Simulation summary

## amorphous InGaZnO4 (cooled at 3 K/ps), Ga atom (bonded to 4 O; 3.58 Å from the defect) at an O vacancy (charge +2; the missing O was bonded to 3 In; nearest metals In at 2.3 Å, In at 2.6 Å, In at 2.7 Å, Ga at 2.8 Å and Ga at 3.1 Å)
LAK on r2SCAN geometries results
remark: such values missed their lab check; a learned potential made the glass
⁷¹Ga quadrupole coupling C_Q (eQV_zz/h): -14.0 MHz